Simulation summary

| Crystal | Space group | Method | Calculated band-gap energy [eV] |
|---|---|---|---|
| Rb<sub>2</sub>SrCl<sub>6</sub> | C2/m | HSE06 | 4.20 |